We ran transition-state theory on rev-vdW-DF2//r²SCAN+rVV10 on the reaction [C8H17S]* + Hf(NMe2)4 → NMe2* + [C8H17S]Hf(NMe2)3 (Hf(NMe2)4 = tetrakis(dimethylamido)hafnium) at a full inhibitor layer of 1-octanethiol (bound by OctSH + OH* → C8H17S* + H2O; 4.2 per nm²) on amorphous HfO₂ with 6.7×10¹⁴ OH/cm² (10 Pa gas pressure, 1.19 nm² cell) (remark: not checked against measurements; a higher saddle may lie on the way; from a constrained structure, not a true saddle; one patch of a glass that a learned potential made; the separated products may be too high; with estimated vibrations) and found that its base-10 logarithm of the per-site net rate in s⁻¹ at 150 °C, assuming no competing reactions is -39.6, its base-10 logarithm of the per-site net rate in s⁻¹ at 250 °C, assuming no competing reactions is -33.5 and its base-10 logarithm of the per-site net rate in s⁻¹ at 350 °C, assuming no competing reactions is -29.3. We ran r²SCAN+rVV10 on Mo(CO)6 adsorbed on a full inhibitor layer of N,N-dimethylaniline (bound by PhNMe2 → C8H10N* + ½ H2; 2.2 per nm²) on bare TiN(100) (1.78 nm² cell) (remark: not checked against measurements) and found that its molecular ΔE_ads (negative for binding) is -0.51 eV.